Calculated properties

Within DFT (r2SCAN), orthorhombic intermetallic LaIn2 (space group Imma, #74) (remark: metallic, and in good metals electrons carry most of the heat) is found to have a κ_e (Wiedemann–Franz, 300 K) of 8.3 W/(m·K), a B/G of 1.76, a compressional wave velocity of 3.75 km s⁻¹, a transverse sound velocity of 2.13 km s⁻¹, a mean sound velocity v_m of 2.37 km s⁻¹, a characteristic Debye temperature Θ of 231 K and an amorphous limit of the lattice thermal conductivity of 0.48 W/(m·K).
orthorhombic Cr2SiB2 (space group Cmmm, #65) was studied in DFT (r2SCAN) (remark: metallic, and in good metals electrons carry most of the heat), where its κ_e at 300 K (Wiedemann–Franz, PBEsol) equals 48 W/(m·K), its B/G equals 1.72, its compressional wave velocity equals 9.40 km s⁻¹, its transverse sound velocity equals 5.38 km s⁻¹, its mean sound velocity v_m equals 5.97 km s⁻¹, its characteristic Debye temperature Θ equals 863 K and its amorphous limit of the lattice thermal conductivity equals 2.6 W/(m·K).
Ti2Mo2Rh (space group I4/mmm) was studied in DFT (r2SCAN) (remark: metallic, and in good metals electrons carry most of the heat), where its κ_e (Wiedemann–Franz, 300 K) equals 56 W/(m·K), its B/G equals 2.16, its compressional wave velocity equals 6.37 km s⁻¹, its transverse sound velocity equals 3.40 km s⁻¹, its mean sound velocity v_m equals 3.80 km s⁻¹, its characteristic Debye temperature Θ equals 456 K and its amorphous limit of the lattice thermal conductivity equals 1.2 W/(m·K).
Within DFT (r2SCAN), hexagonal intermetallic HfZr2 (space group P6/mmm, #191) (remark: metallic, and in good metals electrons carry most of the heat) is found to have a κ_e (Wiedemann–Franz, 300 K) of 22 W/(m·K), a B/G of 1.74, a compressional wave velocity of 4.56 km s⁻¹, a transverse sound velocity of 2.60 km s⁻¹, a mean sound velocity v_m of 2.89 km s⁻¹, a characteristic Debye temperature Θ of 304 K and an amorphous limit of the lattice thermal conductivity of 0.68 W/(m·K).
Within DFT (r2SCAN), hexagonal hafnium zinc indium nitride Hf4ZnInN2 (space group P-6m2, #187) (remark: metallic, and in good metals electrons carry most of the heat) is found to have a κ_e (Wiedemann–Franz, 300 K) of 15 W/(m·K), a B/G of 1.56, a compressional wave velocity of 4.94 km s⁻¹, a transverse sound velocity of 2.90 km s⁻¹, a mean sound velocity v_m of 3.22 km s⁻¹, a characteristic Debye temperature Θ of 379 K and an amorphous limit of the lattice thermal conductivity of 0.94 W/(m·K).
orthorhombic strontium platinum iridium nitride Sr2PtIrN2 (space group Pmmm, #47) was studied in DFT (r2SCAN) (remark: metallic, and in good metals electrons carry most of the heat), where its κ_e (Wiedemann–Franz, 300 K) equals 170 W/(m·K), its B/G equals 2.14, its compressional wave velocity equals 4.60 km s⁻¹, its transverse sound velocity equals 2.47 km s⁻¹, its mean sound velocity v_m equals 2.76 km s⁻¹, its characteristic Debye temperature Θ equals 309 K and its amorphous limit of the lattice thermal conductivity equals 0.75 W/(m·K).
Within DFT (r2SCAN), Ta5Ge3 (space group I4/mcm) (remark: metallic, and in good metals electrons carry most of the heat) is found to have a κ_e (Wiedemann–Franz, 300 K) of 22 W/(m·K), a B/G of 1.95, a compressional wave velocity of 5.00 km s⁻¹, a transverse sound velocity of 2.76 km s⁻¹, a mean sound velocity v_m of 3.08 km s⁻¹, a characteristic Debye temperature Θ of 360 K and an amorphous limit of the lattice thermal conductivity of 0.91 W/(m·K).
tetragonal intermetallic Mn7Pd9 (space group I4/mmm, #139) was studied in DFT (r2SCAN) (remark: metallic, and in good metals electrons carry most of the heat), where its κ_e at 300 K (Wiedemann–Franz, PBEsol) equals 56 W/(m·K), its B/G equals 2.17, its compressional wave velocity equals 5.00 km s⁻¹, its transverse sound velocity equals 2.67 km s⁻¹, its mean sound velocity v_m equals 2.98 km s⁻¹, its characteristic Debye temperature Θ equals 362 K and its amorphous limit of the lattice thermal conductivity equals 0.96 W/(m·K).